Relaxed structures from a DFT study of these cases:
- an N vacancy with added H near the interface of Al2O3 on GaN(0001)
- an N vacancy near the interface of Al2O3 on GaN(0001)

They can include metastable forms and reference structures, such as a clean host or a free molecule. Learned potentials proposed many of the starting structures, and made any amorphous part.

A periodic cell (Al52Ga75H5N74O79), relaxed in r2SCAN:
285
Lattice="11.4785 0 0 -0.4415 11.47 0 -0.3313 -0.3754 23.6772" pbc="T T T"
N 7.865 5.505 0.038
N 0.796 10.11 0.021
N 8.744 2.469 0.111
N 2.531 4.017 0.076
N 10.956 4.798 0.116
N 6.967 8.562 0.15
N 6.546 0.188 0.231
N 0.339 1.703 0.184
N 4.76 6.271 0.154
N 1.692 7.08 0.236
N 3.915 9.386 0.175
N 10.042 7.842 0.277
N 9.157 10.899 0.283
Ga 5.165 1.497 0.676
Ga 2.162 2.204 0.695
Ga 7.359 3.748 0.679
Ga 4.321 4.48 0.743
Ga 2.55 10.641 0.733
Ga 10.478 3.022 0.765
Ga 1.228 5.258 0.783
Ga 9.579 6.015 0.796
Ga 6.563 6.758 0.772
Ga 3.502 7.59 0.786
Ga 0.337 8.38 0.8
Ga 5.678 9.843 0.821
Ga 10.968 11.353 0.791
Ga 8.306 0.745 0.853
Ga 8.687 9.093 0.884
N 5.191 1.46 2.667
N 2.114 2.215 2.665
N 10.507 2.99 2.719
N 7.4 3.742 2.683
N 4.317 4.504 2.705
N 1.238 5.29 2.728
N 9.62 6.027 2.748
N 6.542 6.794 2.735
N 3.475 7.588 2.715
N 0.343 8.368 2.726
N 2.547 10.64 2.698
N 10.955 11.396 2.733
N 8.296 0.708 2.78
N 8.729 9.101 2.807
N 5.664 9.873 2.757
Ga 3.437 0.953 3.342
Ga 5.644 3.232 3.345
Ga 2.56 3.987 3.33
Ga 1.694 7.108 3.292
Ga 6.516 0.203 3.369
Ga 0.356 1.714 3.36
Ga 8.733 2.499 3.378
Ga 10.949 4.765 3.369
Ga 7.853 5.509 3.373
Ga 4.772 6.284 3.355
Ga 10.066 7.813 3.384
Ga 6.963 8.578 3.406
Ga 3.884 9.38 3.357
Ga 0.8 10.136 3.388
Ga 9.184 10.895 3.398
N 1.702 7.161 5.201
N 6.524 0.198 5.318
N 3.422 0.958 5.301
N 0.345 1.704 5.316
N 8.749 2.485 5.334
N 5.634 3.243 5.311
N 2.535 3.999 5.299
N 10.981 4.763 5.342
N 7.875 5.518 5.329
N 4.764 6.291 5.313
N 10.075 7.802 5.337
N 6.972 8.586 5.349
N 3.885 9.387 5.309
N 0.788 10.133 5.332
N 9.186 10.881 5.347
Ga 1.276 5.377 5.765
Ga 3.454 7.597 5.919
Ga 11.39 -0.074 5.992
Ga 8.296 0.689 5.968
Ga 5.185 1.458 5.955
Ga 2.095 2.215 5.985
Ga 10.52 2.973 6.001
Ga 7.405 3.741 5.969
Ga 4.291 4.508 5.96
Ga 9.644 6.016 6
Ga 6.543 6.789 5.958
Ga 0.356 8.346 5.952
Ga 8.754 9.085 5.976
Ga 5.65 9.882 5.957
Ga 2.55 10.645 5.968
H 1.509 5.913 7.306
N 8.286 0.645 7.917
N 5.164 1.445 7.901
N 2.071 2.153 7.938
N 7.378 3.726 7.918
N 4.171 4.501 7.905
N 6.558 6.773 7.903
N 3.466 7.59 7.877
N 0.349 8.308 7.915
N 8.774 9.047 7.925
N 5.646 9.873 7.903
N 2.536 10.616 7.919
N -0.527 11.34 7.946
N 10.488 2.895 7.951
N 9.715 5.938 7.951
Ga 5.569 3.242 8.516
Ga 4.762 6.265 8.491
Ga 1.723 7.142 8.543
Ga 6.98 8.589 8.515
Ga 3.883 9.374 8.539
Ga 6.508 0.197 8.559
Ga 3.416 0.922 8.591
Ga 0.326 1.628 8.641
Ga 8.712 2.431 8.555
Ga 2.343 3.953 8.649
Ga 7.893 5.494 8.57
Ga 10.081 7.736 8.59
Ga 0.791 10.079 8.611
Ga 9.184 10.847 8.578
Ga 11.078 4.622 8.686
N 5.627 3.236 10.44
N 4.776 6.293 10.413
N 6.984 8.645 10.445
N 6.477 0.227 10.504
N 3.394 0.896 10.547
N 8.728 2.417 10.495
N 7.809 5.514 10.529
N 1.691 6.983 10.505
N 10.064 7.722 10.543
N 3.848 9.348 10.478
N 9.211 10.859 10.523
N 0.339 1.602 10.644
N 2.616 3.923 10.602
N 0.8 9.987 10.575
N 10.832 4.7 10.668
Ga 1.207 5.163 11.006
Ga 7.388 3.696 11.055
Ga 4.376 4.532 11.094
Ga 6.504 6.848 11.068
Ga 3.488 7.556 11.078
Ga 8.771 9.083 11.087
Ga 5.628 9.902 11.063
Ga 8.269 0.635 11.186
Ga 5.141 1.502 11.172
Ga 2.119 2.167 11.247
Ga 10.456 2.88 11.188
Ga 0.332 8.202 11.24
Ga 2.536 10.585 11.211
Ga 9.52 5.992 11.306
Ga -0.518 11.239 11.3
H 8.299 0.557 12.719
O 6.559 7.388 12.829
O 7.318 3.353 12.882
O 4.791 4.775 12.933
O 1.132 5.012 12.858
O 3.853 7.49 12.886
O 9.068 8.947 12.92
O 5.315 9.991 12.876
O 4.799 1.914 12.951
O 1.815 2.408 13.082
O 10.393 2.963 13.124
O 0.231 7.833 13.148
O -0.257 10.691 13.096
O 2.546 10.831 13.093
O 9.001 6.131 13.156
Al 5.603 3.296 13.749
Al 8.115 7.672 13.659
Al 0.507 3.578 13.804
Al 5.271 8.38 13.805
Al 8.72 2.899 13.906
Al 4.02 6.055 13.925
Al 0.844 6.366 13.94
Al 4.157 10.905 13.94
Al 10.56 9.185 14.072
Al 1.123 11.131 14.302
Al 2.829 2.392 14.555
O 8.645 1.325 14.76
O -0.297 5.235 14.83
O 2.425 6.196 14.78
Al 9.331 5.742 14.923
O 6.957 8.622 14.854
O 5.535 0.462 15.022
O 4.11 3.589 15
O 4.233 9.422 14.972
O 5.073 6.863 15.061
O 9.661 7.628 15.11
O 3.047 0.733 15.229
O 0.416 0.773 15.185
O 6.646 2.976 15.236
O 8.971 4.02 15.198
O 0.709 9.616 15.23
O 9.434 10.241 15.215
Al 10.14 0.496 15.369
O 1.349 3.147 15.384
Al 7.02 1.171 15.6
O 7.521 5.945 15.661
Al 7.953 9.641 15.944
Al 6.493 7.321 16.127
Al 7.456 4.223 16.297
Al 4.498 0.838 16.506
Al 2.412 6.491 16.524
Al 0.613 1.966 16.642
Al -0.17 5.057 16.632
O 7.251 11.093 16.569
Al 4.342 3.963 16.727
Al 4.062 9.159 16.662
O 10.317 1.432 16.847
O 0.741 6.478 16.928
O 2.577 8.217 16.859
Al 0.975 9.116 16.893
O 9.724 5.83 16.967
Al 9.622 7.617 17.022
O 7.968 8.273 17.084
O 6.143 1.442 17.216
O 3.809 2.369 17.283
O 5.917 4.528 17.372
O 3.233 5.216 17.423
O 5.322 8.058 17.35
O 10.769 8.91 17.441
O -0.039 3.547 17.516
O 3.974 10.752 17.465
O 8.498 3.823 17.782
Al 9.565 2.468 18.029
Al 7.147 0.375 18.087
O 1.5 1.399 18.122
O 1.557 9.869 18.477
Al 9.057 5.367 18.699
O 8.491 1.2 18.766
Al 3.3 2.329 18.973
O 9.697 7.233 19.008
Al 5.071 7.685 19.066
Al 10.264 9.308 19.122
Al 1.527 -0.012 19.212
Al 5.891 4.645 19.199
O 2.129 3.683 19.349
O 5.903 10.804 19.258
O -0.634 11.024 19.319
Al 0.306 3.472 19.39
Al 2.927 5.326 19.374
O 4.648 6.019 19.429
O 3.747 8.821 19.431
O 8.675 10.131 19.352
Al 4.089 10.663 19.359
O 10.562 2.2 19.513
O 10.703 4.965 19.458
O 1.677 6.65 19.466
O 3.394 0.615 19.6
Al 1.943 8.455 19.649
Al 9.858 0.507 19.682
O 4.805 3.279 19.67
O 7.532 5.218 19.706
Al -0.193 6.673 19.813
O 6.499 8.101 19.936
Al 7.109 9.695 19.867
O 0.116 8.511 20.079
O 1.581 -0.264 21.137
O 6.731 2.088 21.343
O 0.536 3.629 21.314
O 3.044 5.142 21.301
O 3.981 10.637 21.322
O 9.319 0.636 21.416
O 5.808 4.774 21.527
O 2.04 8.666 21.469
O 3.405 2.296 21.551
Al 5.241 2.945 21.554
O 8.96 3.864 21.579
Al 7.602 5.137 21.648
O 10.786 6.328 21.556
O 7.238 9.765 21.637
Al 3.168 0.469 21.674
O 8.018 6.926 21.722
O 4.831 7.651 21.74
O 10.021 9.272 21.732
Al 0.474 9.607 21.755
Al 8.346 2.14 21.898
Al 2.235 3.651 21.865
Al 10.606 4.529 21.909
Al 6.631 8.076 21.889
Al 4.482 5.903 21.969
Al 3.669 9.018 21.999
Al 9.625 7.534 22.13
Al 8.761 10.485 22.143
H -0.015 1.307 22.84
H 6.25 -0.212 22.887
H 1.357 6.727 22.893
N 3.098 0.525 23.648
N 5.266 2.875 23.648

A periodic cell (Al52Ga75H5N74O79, charge +1, net moment 1 μB), relaxed in r2SCAN:
285
Lattice="11.4785 0 0 -0.4415 11.47 0 -0.3313 -0.3754 23.6772" pbc="T T T"
N 7.864 5.493 0.041
N 0.797 10.082 0.039
N 8.744 2.452 0.11
N 2.531 3.999 0.074
N 10.956 4.781 0.124
N 6.545 0.165 0.233
N 0.336 1.68 0.181
N 4.755 6.262 0.163
N 6.967 8.55 0.154
N 3.91 9.359 0.187
N 1.688 7.057 0.252
N 10.047 7.828 0.296
N 9.158 10.885 0.286
Ga 5.165 1.476 0.663
Ga 2.162 2.18 0.676
Ga 7.361 3.733 0.669
Ga 4.326 4.462 0.728
Ga 2.55 10.618 0.738
Ga 8.304 0.728 0.85
Ga 10.479 3.002 0.76
Ga 1.229 5.236 0.787
Ga 9.578 6 0.799
Ga 6.561 6.746 0.768
Ga 3.488 7.568 0.808
Ga 0.344 8.353 0.828
Ga 5.673 9.822 0.825
Ga 10.969 11.331 0.794
Ga 8.686 9.081 0.884
N 2.116 2.175 2.648
N 5.193 1.433 2.659
N 10.51 2.966 2.719
N 7.41 3.723 2.676
N 4.333 4.484 2.692
N 1.24 5.251 2.742
N 6.537 6.782 2.734
N 2.546 10.607 2.708
N 10.958 11.368 2.741
N 8.294 0.689 2.781
N 9.619 6.01 2.757
N 3.444 7.554 2.752
N 0.357 8.323 2.77
N 8.727 9.086 2.81
N 5.652 9.848 2.766
Ga 3.442 0.92 3.326
Ga 0.359 1.69 3.348
Ga 5.656 3.204 3.318
Ga 2.58 3.944 3.287
Ga 4.77 6.266 3.346
Ga 6.514 0.178 3.364
Ga 8.736 2.479 3.37
Ga 10.945 4.741 3.364
Ga 7.845 5.493 3.358
Ga 1.681 7.042 3.367
Ga 10.06 7.799 3.387
Ga 6.96 8.563 3.403
Ga 3.875 9.347 3.369
Ga 0.799 10.107 3.397
Ga 9.183 10.879 3.396
N 2.6 3.921 5.237
N 6.525 0.171 5.318
N 3.436 0.911 5.293
N 0.35 1.689 5.316
N 8.759 2.469 5.337
N 5.666 3.208 5.286
N 10.964 4.747 5.349
N 7.858 5.511 5.317
N 4.759 6.281 5.31
N 1.664 7.022 5.341
N 10.061 7.802 5.343
N 6.967 8.581 5.35
N 3.865 9.334 5.33
N 0.783 10.092 5.348
N 9.186 10.876 5.348
Ga 1.294 5.197 5.797
Ga 5.194 1.435 5.938
Ga 2.117 2.17 5.94
Ga 4.344 4.482 5.894
Ga 6.532 6.791 5.947
Ga 11.389 -0.09 5.988
Ga 8.293 0.678 5.961
Ga 10.523 2.964 5.989
Ga 7.42 3.732 5.95
Ga 9.617 6.024 5.965
Ga 3.428 7.549 5.955
Ga 0.338 8.309 5.981
Ga 8.742 9.09 5.976
Ga 5.633 9.861 5.957
Ga 2.545 10.611 5.968
H 1.6 4.944 7.49
N 4.337 4.505 7.848
N -0.09 -0.075 7.949
N 8.291 0.682 7.918
N 5.17 1.447 7.889
N 2.093 2.179 7.912
N 7.419 3.744 7.906
N 9.572 6.047 7.92
N 6.512 6.822 7.895
N 3.359 7.537 7.916
N 0.31 8.331 7.939
N 8.746 9.101 7.929
N 5.61 9.876 7.907
N 2.519 10.618 7.921
N 10.545 3.013 7.962
Ga 5.653 3.217 8.507
Ga 2.667 3.887 8.516
Ga 4.746 6.302 8.497
Ga 6.961 8.623 8.524
Ga 3.846 9.355 8.546
Ga 6.505 0.2 8.559
Ga 3.43 0.908 8.581
Ga 0.338 1.683 8.64
Ga 8.738 2.459 8.553
Ga 7.801 5.538 8.57
Ga 10.034 7.808 8.608
Ga 0.77 10.112 8.62
Ga 9.181 10.887 8.588
Ga 10.784 4.798 8.703
Ga 1.614 7.155 8.687
N 5.61 3.26 10.431
N 2.565 4 10.445
N 4.759 6.333 10.415
N 6.467 0.259 10.505
N 3.382 0.934 10.531
N 8.724 2.456 10.486
N 7.789 5.544 10.53
N 6.968 8.676 10.454
N 3.837 9.383 10.481
N 9.2 10.895 10.533
N 0.325 1.642 10.627
N 10.819 4.746 10.637
N 1.682 7.062 10.626
N 10.048 7.762 10.558
N 0.781 10.028 10.579
Ga 1.187 5.233 10.999
Ga 7.376 3.726 11.059
Ga 4.363 4.572 11.069
Ga 6.49 6.883 11.086
Ga 3.489 7.606 11.119
Ga 8.748 9.123 11.113
Ga 5.614 9.935 11.075
Ga 8.258 0.673 11.188
Ga 5.127 1.527 11.18
Ga 2.101 2.217 11.189
Ga 10.449 2.91 11.188
Ga 2.52 10.617 11.213
Ga 9.492 6.046 11.325
Ga 0.301 8.266 11.302
Ga -0.53 11.275 11.313
H 8.287 0.615 12.72
O 1.112 5.036 12.831
O 6.57 7.404 12.845
O 7.306 3.37 12.876
O 4.76 4.788 12.904
O 3.878 7.523 12.907
O 9.06 8.969 12.936
O 5.31 10.018 12.885
O 4.751 1.96 12.952
O 1.84 2.472 13.015
O 10.392 2.995 13.107
O -0.261 10.703 13.099
O 2.538 10.831 13.084
O 9.007 6.141 13.161
O 0.204 7.852 13.181
Al 8.123 7.686 13.689
Al 5.599 3.319 13.753
Al 0.517 3.598 13.799
Al 5.285 8.408 13.826
Al 8.712 2.911 13.908
Al 4.031 6.074 13.926
Al 0.843 6.381 13.946
Al 4.138 10.921 13.961
Al 10.553 9.201 14.101
Al 1.124 11.126 14.313
Al 2.874 2.392 14.484
O 8.656 1.333 14.755
O -0.282 5.232 14.831
O 2.432 6.198 14.762
Al 9.338 5.748 14.939
O 6.955 8.637 14.867
O 5.546 0.486 15.011
O 4.129 3.608 14.99
O 4.242 9.441 14.985
O 5.078 6.868 15.073
O 9.638 7.64 15.114
O 3.072 0.73 15.186
O 0.43 0.779 15.185
O 6.662 2.984 15.222
O 8.97 4.032 15.193
O 0.701 9.611 15.235
O 9.437 10.259 15.231
O 1.39 3.132 15.336
Al 10.153 0.516 15.377
Al 7.031 1.179 15.6
O 7.524 5.957 15.666
Al 7.955 9.653 15.959
Al 6.495 7.33 16.143
Al 7.453 4.233 16.296
Al 4.511 0.852 16.503
Al 2.432 6.511 16.506
Al 0.644 1.997 16.633
Al -0.143 5.102 16.641
O 7.25 11.106 16.572
Al 4.332 3.971 16.724
Al 4.074 9.177 16.677
O 10.334 1.488 16.829
O 0.741 6.565 16.862
O 2.602 8.228 16.851
Al 0.967 9.066 16.891
O 9.735 5.837 16.96
Al 9.609 7.622 17.041
O 7.96 8.283 17.096
O 6.151 1.459 17.213
O 3.808 2.372 17.271
O 5.912 4.53 17.366
O 3.212 5.219 17.413
O 5.327 8.068 17.361
O 10.753 8.917 17.443
O 0.05 3.593 17.502
O 3.983 10.772 17.47
O 8.502 3.832 17.775
Al 9.539 2.461 18.032
Al 7.137 0.379 18.091
O 1.518 1.402 18.119
O 1.549 9.85 18.471
Al 9.058 5.368 18.703
O 8.492 1.19 18.765
Al 3.291 2.318 18.962
O 9.689 7.223 19.008
Al 5.07 7.683 19.074
Al 10.272 9.323 19.124
Al 1.535 -0.021 19.201
Al 5.887 4.638 19.196
O 5.906 10.802 19.263
O -0.629 11.036 19.308
Al 0.314 3.48 19.378
O 2.14 3.679 19.365
O 10.705 4.966 19.449
Al 2.922 5.327 19.377
O 4.643 6.014 19.422
O 1.664 6.646 19.45
O 3.744 8.819 19.432
O 8.683 10.132 19.369
Al 4.094 10.659 19.37
O 10.562 2.212 19.491
O 3.392 0.605 19.605
Al 9.865 0.513 19.686
O 4.807 3.267 19.665
O 7.529 5.21 19.706
Al 1.94 8.45 19.651
Al -0.202 6.673 19.824
O 6.501 8.097 19.942
Al 7.113 9.691 19.871
O 0.109 8.508 20.084
O 1.58 -0.285 21.139
O 6.734 2.079 21.337
O 0.533 3.623 21.311
O 3.039 5.145 21.305
O 3.981 10.622 21.329
O 9.331 0.635 21.418
Al 5.241 2.933 21.543
O 5.803 4.766 21.531
O 2.038 8.645 21.474
O 3.408 2.285 21.556
O 8.96 3.856 21.581
Al 7.6 5.13 21.645
O 10.784 6.318 21.564
O 7.24 9.76 21.643
Al 3.166 0.456 21.672
O 8.021 6.918 21.731
O 4.832 7.642 21.743
O 10.026 9.262 21.748
Al 0.476 9.589 21.766
Al 8.347 2.132 21.897
Al 2.235 3.642 21.854
Al 10.606 4.517 21.914
Al 6.633 8.069 21.889
Al 4.479 5.896 21.976
Al 3.665 9.002 22.007
Al 9.627 7.526 22.145
Al 8.765 10.479 22.142
H -0.027 1.28 22.837
H 6.252 -0.243 22.889
H 1.353 6.711 22.909
N 3.099 0.501 23.647
N 5.27 2.856 23.645

A periodic cell (Al52Ga75H5N74O79), relaxed in r2SCAN:
285
Lattice="11.4785 0 0 -0.4415 11.47 0 -0.3313 -0.3754 23.6772" pbc="T T T"
N 7.874 5.49 0.045
N 0.802 10.074 0.045
N 8.753 2.45 0.118
N 2.535 3.995 0.064
N 10.962 4.776 0.128
N 6.551 0.161 0.235
N 0.338 1.677 0.189
N 4.759 6.26 0.17
N 6.971 8.547 0.156
N 3.913 9.352 0.191
N 1.692 7.052 0.253
N 10.053 7.822 0.304
N 9.162 10.883 0.287
Ga 5.169 1.472 0.665
Ga 2.165 2.179 0.682
Ga 7.366 3.73 0.679
Ga 4.327 4.457 0.733
Ga 2.554 10.614 0.746
Ga 10.486 3.004 0.784
Ga 1.236 5.231 0.797
Ga 9.589 5.991 0.82
Ga 6.567 6.741 0.777
Ga 3.486 7.561 0.825
Ga 0.353 8.343 0.847
Ga 5.675 9.818 0.832
Ga 10.974 11.326 0.803
Ga 8.309 0.726 0.859
Ga 8.692 9.077 0.892
N 2.12 2.171 2.646
N 5.197 1.428 2.655
N 10.518 2.972 2.737
N 7.416 3.719 2.677
N 4.338 4.479 2.687
N 1.248 5.242 2.735
N 6.545 6.777 2.736
N 2.549 10.601 2.709
N 10.961 11.36 2.745
N 8.299 0.687 2.787
N 9.634 5.998 2.774
N 3.439 7.545 2.763
N 0.366 8.308 2.785
N 8.731 9.081 2.815
N 5.654 9.842 2.769
Ga 3.444 0.917 3.329
Ga 5.659 3.2 3.321
Ga 2.579 3.945 3.313
Ga 6.517 0.174 3.37
Ga 0.364 1.687 3.357
Ga 8.745 2.48 3.385
Ga 10.98 4.744 3.425
Ga 7.854 5.487 3.37
Ga 4.773 6.259 3.352
Ga 1.68 7.007 3.421
Ga 10.065 7.792 3.402
Ga 6.964 8.558 3.412
Ga 3.874 9.337 3.38
Ga 0.804 10.095 3.406
Ga 9.186 10.875 3.405
N 2.62 3.903 5.229
N 6.528 0.166 5.32
N 3.442 0.895 5.287
N 0.348 1.684 5.318
N 8.765 2.467 5.347
N 5.681 3.197 5.279
N 7.86 5.507 5.323
N 4.763 6.28 5.307
N 3.866 9.327 5.336
N 11.007 4.755 5.395
N 1.66 6.983 5.377
N 10.059 7.799 5.354
N 6.967 8.579 5.354
N 0.783 10.085 5.351
N 9.184 10.872 5.353
Ga 5.193 1.433 5.939
Ga 2.124 2.163 5.938
Ga 4.353 4.472 5.892
Ga 11.389 -0.092 5.99
Ga 8.293 0.678 5.969
Ga 10.534 2.979 5.997
Ga 7.42 3.727 5.964
Ga 9.629 6.01 5.975
Ga 6.53 6.787 5.951
Ga 3.416 7.537 5.959
Ga 0.348 8.291 5.986
Ga 8.742 9.085 5.985
Ga 5.631 9.858 5.963
Ga 2.545 10.606 5.973
Ga 1.368 5.14 6.113
N 4.352 4.502 7.836
N -0.108 -0.066 7.947
N 8.278 0.681 7.927
N 5.166 1.444 7.886
N 2.091 2.175 7.899
N 7.401 3.738 7.92
N 9.511 6.057 7.925
N 6.488 6.835 7.897
N 3.353 7.554 7.922
N 0.295 8.359 7.942
N 8.732 9.108 7.937
N 5.605 9.884 7.914
N 2.514 10.626 7.924
N 10.523 3.021 7.975
Ga 2.49 4.064 8.282
Ga 5.614 3.22 8.509
Ga 4.723 6.292 8.483
Ga 6.948 8.626 8.53
Ga 3.839 9.366 8.548
Ga 6.49 0.208 8.568
Ga 3.414 0.938 8.568
Ga 0.341 1.698 8.617
Ga 8.72 2.457 8.56
Ga 7.76 5.543 8.568
Ga 10.022 7.808 8.603
Ga 0.758 10.129 8.611
Ga 9.172 10.892 8.592
Ga 10.693 4.797 8.725
H 0.524 5.847 8.696
Ga 1.61 7.19 8.683
N 2.515 4.034 10.346
N 5.579 3.259 10.444
N 4.74 6.342 10.406
N 6.441 0.273 10.523
N 3.363 0.944 10.525
N 8.7 2.457 10.497
N 7.764 5.547 10.536
N 6.951 8.681 10.463
N 3.824 9.394 10.484
N 9.183 10.898 10.541
N 0.299 1.644 10.608
N 1.676 7.073 10.63
N 10.033 7.761 10.559
N 0.765 10.036 10.575
N 10.786 4.737 10.662
Ga 4.3 4.575 11.015
Ga 1.168 5.238 10.991
Ga 2.077 2.263 11.097
Ga 7.347 3.728 11.054
Ga 6.463 6.883 11.085
Ga 3.474 7.615 11.116
Ga 8.736 9.123 11.112
Ga 5.596 9.943 11.082
Ga 8.238 0.675 11.195
Ga 5.084 1.54 11.193
Ga 10.431 2.907 11.189
Ga 2.503 10.629 11.201
Ga 9.472 6.043 11.325
Ga 0.292 8.268 11.29
Ga -0.54 11.284 11.308
H 8.27 0.613 12.729
O 1.109 5.029 12.827
O 6.556 7.404 12.849
O 1.849 2.466 12.944
O 7.294 3.363 12.877
O 4.745 4.797 12.87
O 3.875 7.535 12.908
O 9.047 8.969 12.939
O 5.294 10.029 12.893
O 4.666 2.002 12.993
O 10.402 2.98 13.118
O -0.272 10.699 13.101
O 2.526 10.811 13.078
O 8.997 6.143 13.168
O 0.189 7.845 13.174
Al 5.601 3.354 13.749
Al 8.111 7.684 13.686
Al 0.559 3.561 13.768
Al 5.274 8.418 13.822
Al 8.718 2.915 13.906
Al 4.033 6.075 13.908
Al 0.841 6.377 13.933
Al 4.113 10.927 13.98
Al 10.546 9.194 14.096
Al 2.973 2.36 14.349
Al 1.121 11.094 14.309
O 2.433 6.199 14.746
O 8.669 1.34 14.761
O -0.273 5.254 14.847
Al 9.348 5.755 14.939
O 6.948 8.64 14.868
O 5.57 0.488 15
O 4.146 3.633 14.979
O 4.243 9.446 14.995
O 3.122 0.709 15.147
O 5.068 6.864 15.077
O 9.622 7.649 15.119
O 0.46 0.754 15.2
O 6.663 2.989 15.22
O 8.961 4.046 15.185
O 0.697 9.573 15.23
O 9.44 10.272 15.232
O 1.456 3.094 15.273
Al 10.178 0.528 15.374
Al 7.045 1.187 15.594
O 7.524 5.967 15.685
Al 7.958 9.658 15.948
Al 6.486 7.337 16.141
Al 7.449 4.239 16.29
Al 4.527 0.861 16.493
Al 2.461 6.528 16.481
Al 0.698 2.029 16.602
Al -0.114 5.164 16.648
O 7.253 11.105 16.569
Al 4.321 3.975 16.712
Al 4.088 9.193 16.686
O 10.366 1.558 16.794
O 0.751 6.668 16.825
O 2.638 8.229 16.853
Al 0.953 8.97 16.876
O 9.748 5.85 16.965
Al 9.586 7.632 17.047
O 7.947 8.3 17.101
O 6.166 1.465 17.21
O 3.82 2.373 17.269
O 5.905 4.527 17.364
O 3.196 5.222 17.404
O 5.333 8.075 17.366
O 10.731 8.921 17.444
O 0.159 3.65 17.474
O 4.001 10.786 17.476
O 8.507 3.838 17.768
Al 9.523 2.454 18.016
Al 7.138 0.37 18.083
O 1.535 1.408 18.112
O 1.538 9.823 18.454
O 8.505 1.176 18.747
Al 9.062 5.369 18.703
Al 3.303 2.313 18.96
O 9.678 7.219 19.016
Al 5.073 7.682 19.076
Al 10.282 9.335 19.123
Al 1.549 -0.033 19.175
Al 5.889 4.633 19.194
O 5.918 10.8 19.268
O -0.62 11.049 19.296
Al 0.332 3.491 19.352
O 2.162 3.677 19.377
O 10.717 4.972 19.426
Al 2.924 5.331 19.376
O 4.645 6.011 19.41
O 1.658 6.645 19.441
O 3.748 8.82 19.432
O 8.694 10.136 19.382
Al 4.105 10.658 19.378
O 10.568 2.229 19.456
O 3.397 0.595 19.601
Al 1.94 8.45 19.649
Al 9.878 0.523 19.685
O 4.823 3.256 19.669
O 7.532 5.204 19.706
Al -0.21 6.675 19.83
O 6.505 8.096 19.944
Al 7.124 9.687 19.874
O 0.106 8.507 20.087
O 1.586 -0.298 21.131
O 6.747 2.078 21.339
O 0.535 3.624 21.297
O 3.044 5.15 21.303
O 3.985 10.617 21.331
O 9.344 0.64 21.416
O 5.807 4.767 21.534
O 2.042 8.636 21.472
O 3.413 2.278 21.551
Al 5.25 2.928 21.55
O 8.968 3.854 21.58
O 10.78 6.31 21.563
O 7.247 9.76 21.644
Al 3.165 0.45 21.675
Al 7.605 5.128 21.653
O 8.024 6.917 21.732
O 4.836 7.638 21.741
Al 2.239 3.64 21.845
O 10.031 9.259 21.755
Al 0.481 9.584 21.775
Al 8.356 2.133 21.91
Al 10.614 4.509 21.926
Al 6.637 8.068 21.895
Al 4.482 5.893 21.989
Al 3.667 8.996 22.013
Al 8.773 10.48 22.144
Al 9.631 7.521 22.157
H -0.034 1.282 22.845
H 6.262 -0.249 22.892
H 1.359 6.71 22.91
N 3.101 0.495 23.645
N 5.276 2.852 23.641
